First-principles data

Formula & Case & Theory & Remark & Result \\
\hline
the gas-phase ion-pair formation e⁻ + HfCl4(thf) → HfCl3(thf)⁺ + Cl⁻ + e⁻ & thf: tetrahydrofuran & r2SCAN-D4//ωB97X-D3(BJ) & not checked against measurements & thermochemical reaction threshold ΔE(0 K) 6.91 eV \\
the gas-phase reaction Zn(iPr)2 → ZnH(iPr) + propene & - & transition-state theory on r2SCAN-D4//PBE0-D3(BJ) & not checked against measurements & decadic logarithm of k∞ in s⁻¹ at a temperature of 200 °C -5.5; decadic logarithm of k∞ in s⁻¹ at a temperature of 300 °C -2.2; decadic logarithm of k∞ in s⁻¹ at a temperature of 400 °C 0.1 \\